Relaxed structures from a DFT study of W on Ge's site in GeO2 (P42/mnm)

They can include metastable forms and reference structures, such as a clean host or a free molecule. Learned potentials proposed many of the starting structures, and made any amorphous part.

A periodic cell (Ge47O96W, net moment 2 μB), relaxed in HSE06:
144
Lattice="0 8.8233 8.6103 8.8233 0 -8.6103 0 8.8233 -8.6103" pbc="T T T"
O 7.468 7.476 -14.351
Ge 8.821 8.826 -14.343
O 7.986 5.289 -12.933
Ge 6.621 6.617 -12.918
O 5.264 7.965 -12.909
O 7.971 9.675 -12.904
Ge 6.617 11.029 -12.891
O 7.473 7.466 -11.478
Ge 4.408 8.819 -11.478
O 5.762 10.174 -11.47
O 7.473 11.884 -11.47
O 7.96 5.248 -10.045
Ge 6.619 6.614 -10.045
O 5.263 7.965 -10.045
O 3.553 9.675 -10.045
O 7.972 9.675 -10.045
Ge 6.617 11.029 -10.045
O 5.263 12.384 -10.045
O 7.972 14.093 -10.045
Ge 4.386 4.437 -8.594
O 5.763 5.761 -8.608
O 3.06 7.471 -8.607
O 7.473 7.466 -8.613
Ge 0.025 8.798 -8.594
Ge 4.408 8.819 -8.613
O 5.762 10.174 -8.62
O 7.473 11.884 -8.621
O 7.503 3.092 -8.493
O 7.978 0.846 -7.165
O 5.257 3.566 -7.165
O 3.551 5.272 -7.165
O 7.986 5.288 -7.159
Ge 2.206 6.618 -7.174
Ge 6.621 6.617 -7.173
O 0.861 7.962 -7.165
O 5.264 7.965 -7.181
O 3.554 9.676 -7.181
O 7.971 9.675 -7.186
Ge 2.205 11.032 -7.173
Ge 6.618 11.029 -7.199
O 5.264 12.383 -7.186
O 7.971 14.093 -7.181
Ge 6.614 15.441 -7.173
Ge 6.617 2.205 -7.116
O 5.761 10.173 -5.776
O 7.474 11.886 -5.777
O 5.761 1.349 -5.703
O 3.065 3.056 -5.74
O 7.474 3.062 -5.704
Ge 4.414 4.409 -5.733
O 1.354 5.766 -5.744
O 5.767 5.759 -5.74
O 3.057 7.469 -5.744
O 7.468 7.476 -5.74
Ge 4.407 8.819 -5.75
Ge 8.821 8.826 -5.747
O 1.347 10.179 -5.74
O 3.064 11.879 -5.74
Ge 4.414 13.232 -5.747
O 5.767 14.582 -5.74
Ge 6.618 11.03 -4.364
O 3.554 0.852 -4.299
Ge 2.205 2.209 -4.307
O 0.877 3.575 -4.322
O 5.264 3.559 -4.294
O 3.557 5.267 -4.304
O 7.971 5.269 -4.299
Ge 2.206 6.617 -4.31
Ge 6.614 6.618 -4.307
O 5.249 7.947 -4.322
O 0.855 7.968 -4.304
O 3.535 9.661 -4.322
O 7.978 9.669 -4.315
Ge 2.206 11.026 -4.307
O 0.858 12.382 -4.299
O 5.257 12.389 -4.315
O 3.551 14.096 -4.315
O 5.731 10.143 -2.987
O 7.504 11.916 -2.989
O 3.055 3.062 -2.867
Ge 0.01 4.421 -2.888
Ge 4.41 4.413 -2.867
O 1.354 5.766 -2.869
O 5.762 5.768 -2.867
O 3.058 7.469 -2.869
O 7.472 7.473 -2.872
Ge 0.002 8.821 -2.867
Ge 4.402 8.813 -2.888
O 1.357 10.173 -2.867
O 3.062 11.884 -2.872
Ge 0.004 13.239 -2.868
Ge 4.387 13.26 -2.886
O 1.352 14.587 -2.874
O 5.763 14.585 -2.872
O 3.06 16.294 -2.873
Ge 2.203 2.207 -1.435
O 0.836 3.548 -1.435
O 3.555 5.268 -1.435
Ge 2.206 6.617 -1.435
Ge 6.616 6.621 -1.435
O 0.857 7.967 -1.435
O 5.275 7.987 -1.435
O 8.01 9.637 -1.435
O 3.575 9.686 -1.435
Ge 2.209 11.028 -1.435
W 6.617 11.029 -1.435
O 0.858 12.383 -1.435
O 5.225 12.421 -1.435
O 3.54 14.106 -1.435
Ge 2.206 15.441 -1.435
O 0.872 16.775 -1.435
O 1.35 1.351 0.002
O 3.055 3.062 -0.003
Ge 0.01 4.422 0.018
Ge 4.41 4.413 -0.003
O 1.354 5.766 -0.001
O 5.762 5.768 -0.003
O 3.058 7.469 -0.001
O 7.472 7.473 0.002
Ge 0.002 8.821 -0.003
Ge 4.402 8.813 0.018
O 1.357 10.173 -0.003
O 3.062 11.884 0.002
Ge 0.004 13.239 -0.003
O 1.352 14.587 0.003
O 5.731 10.142 0.119
O 3.557 5.267 1.434
Ge 2.206 6.617 1.44
O 0.855 7.968 1.434
Ge 2.206 11.025 1.437
O 0.858 12.383 1.429
O 0.876 3.574 1.452
O 5.249 7.946 1.452
O 3.534 9.66 1.452
Ge 0.005 4.416 2.88
O 1.354 5.766 2.874
O 3.057 7.469 2.874
Ge 4.407 8.818 2.88
O 1.347 10.179 2.87
Ge 0.005 13.24 2.86
Ge 2.206 6.617 4.304
O 0.861 7.962 4.295
Ge 0.026 8.798 5.724
O 1.35 10.174 5.738

A periodic cell (Ge47O96W, charge +1, net moment 1 μB), relaxed in HSE06:
144
Lattice="0 8.8233 8.6103 8.8233 0 -8.6103 0 8.8233 -8.6103" pbc="T T T"
O 7.47 7.474 -14.349
Ge 8.821 8.826 -14.336
O 7.975 5.271 -12.923
O 7.971 9.676 -12.902
Ge 6.618 11.029 -12.883
O 7.471 7.46 -11.478
Ge 4.408 8.819 -11.478
O 5.761 10.173 -11.468
O 7.474 11.885 -11.468
O 7.957 5.242 -10.045
Ge 6.614 6.617 -10.045
O 5.26 7.961 -10.045
O 3.55 9.671 -10.045
O 7.974 9.673 -10.045
Ge 6.618 11.029 -10.045
O 5.262 12.385 -10.045
O 7.975 14.097 -10.045
Ge 4.379 4.444 -8.582
O 5.761 5.748 -8.611
O 3.057 7.469 -8.609
O 7.471 7.46 -8.613
Ge 0.033 8.791 -8.582
Ge 4.408 8.819 -8.613
O 5.761 10.173 -8.622
O 7.474 11.885 -8.622
O 7.48 3.069 -8.531
O 7.973 0.85 -7.166
O 5.262 3.561 -7.166
O 3.551 5.272 -7.158
O 7.975 5.271 -7.167
Ge 2.206 6.617 -7.173
Ge 6.618 6.616 -7.173
O 0.861 7.962 -7.158
O 5.262 7.962 -7.181
O 3.551 9.673 -7.181
O 7.971 9.676 -7.189
Ge 2.204 11.029 -7.173
Ge 6.618 11.029 -7.208
O 5.264 12.382 -7.189
O 7.974 14.096 -7.181
Ge 6.618 15.442 -7.173
Ge 6.618 2.206 -7.092
Ge 8.821 8.826 -5.755
O 5.76 10.172 -5.779
O 7.475 11.886 -5.779
Ge 4.414 13.232 -5.755
O 5.76 1.349 -5.701
O 3.063 3.058 -5.738
O 7.475 3.063 -5.701
Ge 4.414 4.409 -5.725
O 1.353 5.765 -5.74
O 5.766 5.76 -5.738
O 3.059 7.47 -5.74
O 7.47 7.474 -5.742
Ge 4.405 8.817 -5.75
O 1.349 10.177 -5.738
O 3.063 11.881 -5.742
O 5.766 14.584 -5.742
Ge 6.618 11.029 -4.388
O 0.86 3.563 -4.313
O 5.264 3.559 -4.291
O 3.556 5.267 -4.3
O 7.974 5.272 -4.299
Ge 2.206 6.617 -4.312
Ge 6.618 6.619 -4.307
O 0.856 7.968 -4.3
O 5.26 7.964 -4.313
O 3.552 9.672 -4.313
O 7.973 9.673 -4.314
Ge 2.207 11.029 -4.307
O 0.861 12.385 -4.299
O 5.262 12.385 -4.314
O 3.551 14.096 -4.322
Ge 6.618 15.439 -4.307
O 5.262 16.786 -4.299
O 3.049 3.059 -2.867
Ge 0.026 4.437 -2.883
Ge 4.41 4.414 -2.866
O 1.356 5.767 -2.869
O 5.765 5.775 -2.867
O 3.056 7.467 -2.869
O 7.474 7.487 -2.869
Ge 0.002 8.821 -2.866
Ge 4.386 8.798 -2.883
O 1.363 10.176 -2.867
O 5.755 10.166 -2.949
O 3.075 11.886 -2.869
O 7.48 11.892 -2.949
Ge 0.004 13.239 -2.867
Ge 4.379 13.267 -2.898
O 1.355 14.59 -2.871
O 5.761 14.571 -2.869
O 3.057 16.292 -2.871
Ge 2.206 2.202 -1.435
O 0.83 3.545 -1.435
O 3.554 5.27 -1.435
Ge 2.206 6.617 -1.435
Ge 6.621 6.617 -1.435
O 0.858 7.965 -1.435
O 5.278 7.993 -1.435
O 3.582 9.69 -1.435
O 7.979 9.668 -1.435
Ge 2.206 11.033 -1.435
W 6.618 11.029 -1.435
O 0.862 12.387 -1.435
O 5.256 12.391 -1.435
O 3.555 14.091 -1.435
Ge 2.206 15.441 -1.435
O 0.857 16.79 -1.435
O 1.337 1.349 -0.001
O 3.049 3.059 -0.003
Ge 0.026 4.437 0.013
Ge 4.41 4.414 -0.005
O 1.356 5.767 -0.001
O 5.765 5.775 -0.003
O 3.056 7.467 -0.001
O 7.474 7.487 -0.001
Ge 0.002 8.821 -0.005
Ge 4.386 8.798 0.013
O 1.363 10.176 -0.003
O 3.075 11.886 -0.001
Ge 0.004 13.239 -0.003
O 1.355 14.59 0.001
O 5.755 10.166 0.079
O 0.86 3.563 1.443
O 3.556 5.267 1.43
Ge 2.206 6.617 1.442
O 0.856 7.968 1.43
O 5.26 7.964 1.443
O 3.552 9.672 1.443
Ge 2.207 11.029 1.437
O 0.861 12.385 1.429
Ge 0.007 4.418 2.88
O 1.353 5.765 2.87
O 3.059 7.47 2.87
Ge 4.405 8.817 2.88
O 1.349 10.177 2.868
Ge 0.007 13.241 2.861
Ge 2.206 6.617 4.303
O 0.861 7.962 4.288
O 3.551 9.673 4.311
Ge 2.204 11.029 4.303
Ge 0.033 8.791 5.712
O 1.337 10.172 5.741

A periodic cell (Ge47O96W, charge +2), relaxed in HSE06:
144
Lattice="0 8.8233 8.6103 8.8233 0 -8.6103 0 8.8233 -8.6103" pbc="T T T"
O 7.462 7.469 -14.351
Ge 8.822 8.825 -14.355
Ge 6.619 6.615 -12.915
O 7.968 9.678 -12.919
Ge 6.618 11.029 -12.896
Ge 8.816 4.404 -11.488
O 7.479 7.467 -11.48
Ge 4.419 8.831 -11.473
O 5.765 10.176 -11.477
O 7.47 11.882 -11.477
Ge 8.816 13.227 -11.473
O 7.972 9.675 -10.065
O 5.263 12.383 -10.065
O 7.973 5.263 -10.043
Ge 6.616 6.62 -10.046
O 5.272 7.974 -10.042
O 3.563 9.684 -10.042
Ge 6.617 11.029 -10.044
O 7.963 14.084 -10.042
Ge 8.822 0.002 -8.606
O 7.458 3.046 -8.614
Ge 8.761 4.35 -8.618
Ge 4.413 4.41 -8.606
O 5.773 5.766 -8.61
O 3.063 7.474 -8.6
O 7.492 7.472 -8.606
Ge 4.414 8.826 -8.609
Ge 8.786 8.86 -8.637
O 5.768 10.179 -8.613
O 7.467 11.879 -8.613
Ge 4.449 13.198 -8.637
Ge 8.821 13.232 -8.609
O 7.963 0.86 -7.175
Ge 6.618 2.206 -7.175
O 5.272 3.552 -7.175
O 3.563 5.261 -7.175
O 7.976 5.261 -7.175
Ge 2.206 6.618 -7.175
Ge 6.61 6.624 -7.175
O 0.849 7.974 -7.175
O 5.274 7.978 -7.175
O 3.566 9.686 -7.175
O 7.969 9.678 -7.175
Ge 2.212 11.022 -7.175
Ge 6.618 11.029 -7.175
O 5.266 12.38 -7.175
O 7.961 14.081 -7.175
Ge 6.625 15.434 -7.175
O 1.349 5.761 -5.751
O 3.063 7.474 -5.751
O 5.778 1.366 -5.737
O 7.458 3.046 -5.737
O 3.058 3.05 -5.741
Ge 8.761 4.35 -5.733
Ge 4.413 4.41 -5.745
O 5.773 5.766 -5.741
O 7.492 7.472 -5.744
Ge 4.414 8.826 -5.742
Ge 8.786 8.86 -5.713
O 1.354 10.185 -5.741
O 5.768 10.179 -5.738
O 3.06 11.904 -5.744
O 7.467 11.879 -5.738
Ge 4.449 13.198 -5.713
Ge 8.821 13.232 -5.742
O 5.743 14.586 -5.744
Ge 2.203 2.207 -4.304
O 5.267 3.557 -4.309
O 3.556 5.267 -4.316
O 7.973 5.263 -4.308
Ge 2.206 6.618 -4.341
Ge 6.616 6.62 -4.304
O 0.856 7.968 -4.316
O 5.272 7.974 -4.308
O 3.563 9.684 -4.308
O 7.972 9.675 -4.285
Ge 2.208 11.028 -4.304
Ge 6.617 11.029 -4.306
O 0.851 12.384 -4.308
O 5.263 12.383 -4.285
O 3.541 14.106 -4.315
O 7.963 14.084 -4.308
O 5.262 16.795 -4.308
Ge 2.206 15.441 -4.211
O 3.055 3.067 -2.869
Ge 4.405 4.419 -2.888
O 1.347 5.759 -2.9
O 5.756 5.768 -2.869
O 3.064 7.476 -2.9
O 7.479 7.467 -2.871
Ge 0.007 8.817 -2.888
Ge 4.419 8.831 -2.877
O 1.357 10.168 -2.869
O 5.765 10.176 -2.873
O 3.055 11.89 -2.871
O 7.47 11.882 -2.874
Ge 4.405 13.242 -2.853
O 5.756 14.592 -2.871
O 1.347 14.582 -2.841
O 3.064 16.299 -2.841
Ge 2.206 6.617 -1.53
Ge 6.618 11.029 -1.455
Ge 2.208 2.205 -1.436
O 0.851 3.561 -1.432
O 3.541 5.282 -1.426
Ge 6.619 6.615 -1.436
O 0.871 7.953 -1.426
O 5.262 7.972 -1.432
O 3.56 9.674 -1.432
O 7.968 9.678 -1.432
Ge 2.203 11.03 -1.436
O 0.849 12.374 -1.432
O 5.267 12.38 -1.432
O 3.556 14.091 -1.425
Ge 2.206 15.441 -1.399
O 0.856 16.791 -1.425
O 1.354 1.361 0.001
O 3.06 3.081 0.004
O 1.343 5.754 -0.004
O 5.743 5.763 0.004
O 3.069 7.481 -0.004
O 7.462 7.469 0.001
Ge 4.474 8.886 -0.008
O 1.351 10.154 0.004
O 5.778 10.189 -0.003
O 3.058 11.874 0.001
O 1.349 14.584 0.011
O 0.849 3.565 1.435
O 3.562 5.262 1.435
W 2.207 6.618 1.435
O 0.85 7.974 1.435
O 5.258 7.974 1.435
O 3.562 9.67 1.435
Ge 2.199 11.037 1.435
O 0.846 12.372 1.435
O 1.342 5.755 2.874
O 3.069 7.481 2.874
Ge 4.474 8.886 2.878
O 1.351 10.154 2.866
O 0.871 7.953 4.296
O 3.561 9.674 4.302
O 0.849 12.374 4.302
O 1.357 10.168 5.739
Ge 0.007 8.817 5.758

A periodic cell (Ge47O96W, charge +2), relaxed in HSE06:
144
Lattice="0 8.8233 8.6103 8.8233 0 -8.6103 0 8.8233 -8.6103" pbc="T T T"
O 7.467 7.478 -14.352
Ge 8.817 8.829 -14.334
O 7.972 5.262 -12.913
O 7.968 9.678 -12.906
Ge 6.618 11.028 -12.88
O 7.469 7.461 -11.48
Ge 4.409 8.82 -11.48
O 5.761 10.172 -11.47
O 7.474 11.885 -11.47
O 7.974 5.258 -10.046
Ge 6.611 6.624 -10.046
O 5.258 7.96 -10.046
O 3.549 9.668 -10.046
O 7.974 9.672 -10.046
Ge 6.618 11.028 -10.046
O 5.261 12.385 -10.046
O 7.978 14.097 -10.046
O 7.481 3.068 -8.607
Ge 4.375 4.448 -8.585
O 5.763 5.742 -8.615
O 3.056 7.467 -8.609
O 7.469 7.461 -8.612
Ge 0.037 8.786 -8.584
Ge 4.409 8.82 -8.613
O 5.761 10.172 -8.622
O 7.474 11.885 -8.622
O 7.953 0.87 -7.186
O 5.282 3.54 -7.186
O 3.56 5.263 -7.156
O 7.972 5.262 -7.179
Ge 2.206 6.617 -7.177
Ge 6.615 6.618 -7.175
O 0.852 7.971 -7.156
O 5.261 7.962 -7.179
O 3.551 9.672 -7.179
O 7.968 9.678 -7.187
Ge 2.207 11.026 -7.175
Ge 6.618 11.028 -7.212
O 5.267 12.379 -7.187
O 7.975 14.095 -7.179
Ge 6.62 15.439 -7.175
Ge 6.618 2.205 -7.082
Ge 8.817 8.829 -5.759
O 5.759 10.17 -5.77
O 7.476 11.887 -5.771
Ge 4.419 13.227 -5.759
O 5.759 1.346 -5.712
O 3.067 3.054 -5.742
O 7.476 3.064 -5.711
Ge 4.419 4.404 -5.723
O 1.353 5.764 -5.745
O 5.768 5.756 -5.742
O 3.059 7.469 -5.744
O 7.467 7.478 -5.74
Ge 4.404 8.815 -5.748
O 1.345 10.179 -5.742
O 3.067 11.878 -5.74
O 5.769 14.579 -5.74
Ge 6.618 11.029 -4.401
O 0.851 3.56 -4.303
O 5.267 3.555 -4.296
O 3.557 5.266 -4.303
O 7.974 5.271 -4.303
Ge 2.206 6.617 -4.326
Ge 6.62 6.616 -4.307
O 0.855 7.968 -4.303
O 5.263 7.972 -4.303
O 3.561 9.674 -4.303
O 7.953 9.693 -4.297
Ge 2.205 11.031 -4.307
O 0.861 12.385 -4.303
O 5.282 12.364 -4.297
O 3.56 14.086 -4.326
Ge 6.615 15.441 -4.307
O 5.261 16.785 -4.303
O 3.05 3.057 -2.87
Ge 4.41 4.413 -2.866
Ge 0.062 4.473 -2.879
O 1.366 5.777 -2.874
O 5.766 5.772 -2.87
O 3.046 7.457 -2.874
O 7.472 7.492 -2.867
Ge 0.002 8.821 -2.866
Ge 4.349 8.76 -2.879
O 1.362 10.177 -2.87
O 5.755 10.165 -2.875
O 3.081 11.883 -2.867
O 7.481 11.892 -2.876
Ge 0.003 13.237 -2.869
Ge 4.375 13.271 -2.898
O 1.356 14.59 -2.873
O 5.763 14.565 -2.867
O 3.056 16.29 -2.873
Ge 2.213 2.199 -1.436
O 0.847 3.562 -1.436
O 3.552 5.271 -1.436
Ge 2.206 6.617 -1.436
Ge 6.624 6.609 -1.436
O 0.86 7.962 -1.436
O 5.261 7.976 -1.436
O 3.565 9.672 -1.436
O 7.974 9.673 -1.436
Ge 2.198 11.035 -1.436
W 6.618 11.028 -1.436
O 0.863 12.388 -1.436
O 5.262 12.385 -1.436
O 3.557 14.089 -1.436
Ge 2.206 15.44 -1.436
O 0.855 16.791 -1.436
O 1.331 1.351 -0.005
O 3.05 3.057 -0.002
Ge 4.41 4.413 -0.006
Ge 0.062 4.473 0.007
O 1.366 5.777 0.003
O 5.766 5.772 -0.002
O 3.046 7.457 0.003
O 7.472 7.492 -0.005
Ge 0.002 8.821 -0.006
Ge 4.349 8.76 0.007
O 1.362 10.177 -0.002
O 5.755 10.165 0.003
O 3.081 11.883 -0.005
Ge 0.003 13.237 -0.002
O 1.356 14.59 0.001
O 0.851 3.56 1.431
O 3.557 5.266 1.431
O 0.855 7.968 1.431
O 5.263 7.972 1.431
O 3.561 9.674 1.431
Ge 2.205 11.031 1.435
O 0.861 12.385 1.431
Ge 2.206 6.617 1.454
Ge 0.008 4.419 2.876
O 1.353 5.764 2.873
O 3.059 7.469 2.873
Ge 4.404 8.815 2.876
O 1.345 10.179 2.87
Ge 0.008 13.242 2.862
Ge 2.206 6.617 4.305
O 0.852 7.971 4.284
O 3.551 9.672 4.307
Ge 2.207 11.026 4.304
Ge 0.037 8.786 5.713
O 1.331 10.174 5.743

A periodic cell (Ge47O96W, charge +1, net moment 1 μB), relaxed in HSE06:
144
Lattice="0 8.8233 8.6103 8.8233 0 -8.6103 0 8.8233 -8.6103" pbc="T T T"
O 7.47 7.474 -14.35
Ge 8.821 8.825 -14.336
O 7.975 5.27 -12.924
O 7.971 9.675 -12.903
Ge 6.618 11.028 -12.884
O 7.471 7.459 -11.479
Ge 4.408 8.819 -11.479
O 5.761 10.172 -11.469
O 7.474 11.885 -11.469
O 7.957 5.241 -10.046
Ge 6.614 6.617 -10.046
O 5.26 7.961 -10.046
O 3.55 9.671 -10.046
O 7.974 9.672 -10.046
Ge 6.618 11.028 -10.046
O 5.262 12.384 -10.046
O 7.975 14.096 -10.046
Ge 4.379 4.443 -8.583
O 5.761 5.747 -8.612
O 3.057 7.468 -8.61
O 7.471 7.459 -8.614
Ge 0.033 8.79 -8.583
Ge 4.408 8.819 -8.614
O 5.761 10.172 -8.623
O 7.474 11.885 -8.623
O 7.48 3.068 -8.532
O 7.973 0.849 -7.167
O 5.262 3.561 -7.167
O 3.551 5.272 -7.159
O 7.975 5.27 -7.168
Ge 2.206 6.617 -7.174
Ge 6.618 6.615 -7.174
O 0.861 7.962 -7.159
O 5.262 7.962 -7.182
O 3.551 9.672 -7.182
O 7.971 9.675 -7.19
Ge 2.205 11.028 -7.174
Ge 6.618 11.028 -7.209
O 5.265 12.382 -7.19
O 7.974 14.095 -7.182
Ge 6.618 15.442 -7.174
Ge 6.618 2.205 -7.093
Ge 4.405 8.816 -5.75
Ge 8.821 8.825 -5.756
O 5.761 10.171 -5.78
O 7.475 11.886 -5.78
Ge 4.415 13.232 -5.756
O 5.761 1.348 -5.702
O 3.063 3.057 -5.739
O 7.475 3.062 -5.702
Ge 4.415 4.408 -5.726
O 1.353 5.764 -5.741
O 5.766 5.76 -5.739
O 3.059 7.469 -5.741
O 7.47 7.474 -5.743
O 1.349 10.176 -5.739
O 3.063 11.88 -5.743
O 5.766 14.583 -5.743
Ge 6.618 11.028 -4.389
O 0.86 3.562 -4.314
O 5.264 3.558 -4.292
O 3.556 5.267 -4.301
O 7.974 5.272 -4.3
Ge 2.206 6.617 -4.313
Ge 6.618 6.618 -4.308
O 0.856 7.967 -4.301
O 5.26 7.963 -4.314
O 3.552 9.671 -4.314
O 7.973 9.673 -4.315
Ge 2.208 11.028 -4.308
O 0.861 12.384 -4.3
O 5.262 12.384 -4.315
O 3.551 14.095 -4.323
Ge 6.618 15.439 -4.308
O 5.262 16.785 -4.3
O 3.049 3.058 -2.868
Ge 0.026 4.437 -2.884
Ge 4.41 4.413 -2.866
O 1.356 5.767 -2.87
O 5.765 5.774 -2.868
O 3.056 7.467 -2.87
O 7.475 7.486 -2.87
Ge 0.002 8.821 -2.866
Ge 4.386 8.797 -2.884
O 1.363 10.175 -2.868
O 5.755 10.166 -2.95
O 3.075 11.885 -2.87
O 7.48 11.891 -2.95
Ge 0.004 13.238 -2.868
Ge 4.379 13.267 -2.899
O 1.355 14.589 -2.872
O 5.761 14.571 -2.87
O 3.057 16.291 -2.872
Ge 2.206 2.201 -1.436
O 0.83 3.544 -1.436
O 3.554 5.269 -1.436
Ge 2.206 6.617 -1.436
Ge 6.621 6.617 -1.436
O 0.858 7.965 -1.436
O 5.278 7.992 -1.436
O 3.582 9.689 -1.436
O 7.979 9.667 -1.436
Ge 2.206 11.032 -1.436
W 6.618 11.028 -1.436
O 0.862 12.386 -1.436
O 5.256 12.39 -1.436
O 3.555 14.091 -1.436
Ge 2.206 15.44 -1.436
O 0.857 16.789 -1.436
O 1.337 1.348 -0.002
O 3.049 3.058 -0.003
Ge 0.026 4.437 0.012
Ge 4.41 4.413 -0.005
O 1.356 5.767 -0.002
O 5.765 5.774 -0.003
O 3.056 7.467 -0.002
O 7.474 7.486 -0.002
Ge 0.002 8.821 -0.005
Ge 4.386 8.797 0.012
O 1.363 10.175 -0.003
O 3.075 11.885 -0.002
Ge 0.004 13.238 -0.003
O 1.355 14.589 0
O 5.755 10.166 0.078
O 0.86 3.562 1.442
O 3.556 5.267 1.429
Ge 2.206 6.617 1.441
O 0.856 7.967 1.429
O 5.26 7.963 1.442
O 3.552 9.671 1.442
Ge 2.208 11.028 1.436
O 0.861 12.384 1.428
Ge 0.007 4.417 2.879
O 1.353 5.764 2.869
O 3.059 7.469 2.869
Ge 4.405 8.816 2.879
O 1.349 10.176 2.867
Ge 0.007 13.241 2.86
Ge 2.206 6.617 4.302
O 0.861 7.962 4.287
O 3.551 9.672 4.31
Ge 2.205 11.028 4.302
Ge 0.033 8.79 5.711
O 1.337 10.172 5.74
